- CrO2Cl2 + BH3 → CrH(O)2Cl + BH2Cl ligand-exchange transition state in the gas phase, step 1 of 2 on the singlet surface: ωB97X-D3(BJ) distance between the Cr and Cl atoms whose bond is broken in the reaction 2.16 angstrom, Mayer bond order (MBO) of the Cr–Cl bond cleaved during the reaction 0.88, distance between the B and H atoms whose bond is broken in the reaction 1.21 angstrom, Mayer bond order (MBO) of the B–H bond cleaved during the reaction 0.86, Cr-H bond distance (bond that forms during the reaction) 2.43 angstrom, Cr-H Mayer bond order (bond formed by the reaction) 0.10
- CrO2Cl2 + Al(CH3)3 → CrO2(CH3)Cl + Al(CH3)2Cl ligand-exchange transition state in the gas phase, on the singlet potential energy surface: ωB97X-D3(BJ) bond-breaking Cr···Cl distance 2.14 angstrom, Mayer bond order of the scissile chromium–chlorine bond 1.08, bond-breaking Al···C distance 2.03 angstrom, Mayer bond order of the scissile aluminum–carbon bond 0.75, length of the developing chromium–carbon bond 2.64 angstrom, Cr–C Mayer bond order (forming bond) 0.36
- the transition state of the gas-phase ligand exchange CrO2Cl2 + Zn(C2H5)2 → CrO2(C2H5)Cl + Zn(C2H5)Cl, singlet path: ωB97X-D3(BJ) bond-breaking Cr···Cl distance 2.19 angstrom, Mayer bond order of the scissile chromium–chlorine bond 0.92, bond-breaking Zn···C distance 2.02 angstrom, Mayer bond order of the scissile zinc–carbon bond 0.77, length of the developing chromium–carbon bond 2.88 angstrom, Cr–C Mayer bond order (forming bond) 0.27
- gaseous CrCl4: PBE0-D3(BJ) d(Cr-Cl), centre to ligand 2.097 angstrom, q(Cr) of the central atom, IAO 1.20 e, Bader charge of the central Cr atom 1.72 e